First-principles data

PBEsol ΔSCF on r²SCAN+rVV10 geometries gives an N atom (in C7H12NOZr; bonded to 2 C and Zr; accepting an H bond from O) of the adsorbed product of the step O-Zr(C5H5)(NMe2)2* + H2O → O-Zr(C5H5)(NMe2)(OH)* + HNMe2 (earlier: ZrCp(NMe2)3 binds at O-H and loses NMe2 as HNMe2) on hydroxylated (0001) surface of hexagonal La2O3 with 10.0 OH groups per nm² (surface coverage 0.83 nm⁻²) (remark: its lab check passed, but had no case like this; one of several forms of this termination; the surface is metastable, as it has a lower form; the product may have lower forms; a little less sure, as it converged slowly) a core-level N 1s binding energy (from the vacuum level of the adsorbate-free surface, calibrated to one measured line) of 401.07 eV.